Calculated properties

transition-state theory on optB88-vdW//r2SCAN+rVV10 gives the reaction WCl5 → WCl4* + Cl* on OH-terminated amorphous SiO2 (4.1 OH nm⁻²) (1.45 nm² cell, gas at 10 Pa) (remark: r2SCAN+rVV10 missed its lab check on sticking probabilities; one patch of a glass that a learned potential made; the slab has a lower form; with estimated vibrations) a common logarithm of the net per-site reaction rate in s⁻¹ at 150 °C, competition from other reactions ignored of -21.8, a common logarithm of the net per-site reaction rate in s⁻¹ at 250 °C, competition from other reactions ignored of -17.7, a common logarithm of the net per-site reaction rate in s⁻¹ at 350 °C, competition from other reactions ignored of -14.9 and a common logarithm of the net per-site reaction rate in s⁻¹ at 450 °C, competition from other reactions ignored of -12.9.
r2SCAN gives monoclinic Hf0.5Zr0.5O2 (P21/c) alloyed with Sn at 12.5% of the metal sites (stress-free, one quasi-random Hf14Zr14Sn4O64 cell) an average low-frequency dielectric constant at constant strain of 18.8, a lowest principal static dielectric constant at constant strain of 15.3, an intermediate principal low-frequency dielectric constant at constant strain, ionic plus electronic of 19.3 and an ε_max^S (static, largest principal value) of 21.8.
r2SCAN+rVV10 predicts that Ge-substituted Pca2₁ ZrO2, 6.25% of cation sites (clamped to the polar phase's (001) plane at -3% biaxial strain, in its own lowest orientation, one quasi-random Zr30Ge2O64 cell) has a Bader charge of Ge (average) of 2.52 e, a Bader charge of Zr (average) of 2.69 e and a Bader charge of O (average) of -1.34 e.
PBEsol on r2SCAN+rVV10 geometries predicts that a shorted capacitor of wurtzite GaN (0001) between Ti(0001) electrodes (8 cation planes thick, hcp Ti strained to fit the film, single domain) (remark: not checked against measurements; an electrode reconstructed; an interface reacted; carriers spilled into the film in r2SCAN+rVV10, so barriers and fields reflect a pinned band edge, not the interface) has an out-of-plane electric field E_z inside the film (negative if antiparallel to P) of 6.4 MV/cm.
r2SCAN gives a Ge dangling bond with two Ge and one Si back-bond near the SiO2/Si0.25Ge0.75(001) interface, the Si0.25Ge0.75 relaxed (0.5 Å into the Si0.25Ge0.75 from interface 2, total charge +1, reaction: Ge-H + H on an anion → bare Ge + H2) (remark: one path at one site in one model; the same calculation in HSE06 missed its lab check) a relative IS energy (reference: neutral dangling bond alone + H2 gas + hole at E_v of Si0.25Ge0.75) of 0.49 eV, an energy of the transition state measured from the separated neutral dangling bond, H2 gas molecule and hole at the top of the Si0.25Ge0.75 valence band of 0.84 eV and a final-state energy minus the summed energies of the lone neutral dangling bond, gas-phase H2 and a hole at the Si0.25Ge0.75 valence band edge of 0.49 eV.
rev-vdW-DF2 gives adsorbed CH2CHCHCHCCH on Al-terminated θ-CuAl2(001) a ΔZPE of adsorption of 0.02 eV, a net Bader charge of the adsorbate of -3.15 e, a work function shift on adsorption at 1 adsorbate per 1.46 nm² of -0.19 eV and a harmonic ν_max of the adsorbate of 3039 1/cm.
r2SCAN gives the complex formed by C incorporated on the O sublattice and Mg incorporated on the Hf sublattice (C_O–Mg_Hf) in baddeleyite-type hafnia (in its lowest form at each charge) (remark: the supercell may bias an open shell's anisotropy; not checked against measurements) a lowest principal value of the elastic dipole tensor for q = +1, E_F = E_VBM (positive = expansive) of -7.4 eV, a middle eigenvalue of the elastic dipole tensor, charge state +1, E_F at the valence band maximum (positive for lattice expansion) of -5.1 eV and a largest eigenvalue of the defect force-dipole tensor at charge +1, with the Fermi level at the valence band edge (positive when the defect expands the lattice) of 7.6 eV.
PBEsol (partly with r2SCAN force constants) + Boltzmann transport (3- and 4-phonon and isotope scattering) gives cubic zinc(II) selenide (remark: only informally compared with measurements) a 300 K lattice thermal conductivity with phonon MFPs boundary-limited to 20 nm of 3.86 W/m·K, a 300 K lattice thermal conductivity with phonon MFPs boundary-limited to 100 nm of 7.81 W/m·K and a 300 K lattice thermal conductivity with phonon MFPs boundary-limited to 1000 nm of 13.8 W/m·K.